Computed values

formula, case, method, remark, atomic s spin population ρs in the PAW sphere [electrons], spin-up minus spin-down p occupancy of the atom's PAW sphere [electrons], spin-up minus spin-down d occupation in the atom's PAW sphere [electrons]
low-density non-crystalline InGaZnO₄ (mass density 5.53 g/cm³), "Zn atom (neighbours O at 1.93, 1.93, 2.15 and 2.27 Å; H at 1.80 Å; nearest metal Zn at 2.96 Å; 1.8 Å from the defect) at interstitial H (charge 0; as H on metal; nearest metals Zn at 1.8 Å, Zn at 1.8 Å, Zn at 2.5 Å, Zn at 2.6 Å and Ga at 2.8 Å)", r2SCAN, a learned potential made the glass; the structure isn't a minimum in HSE06; this form is never the stable one in HSE06, -0.005, 0.018, 0.045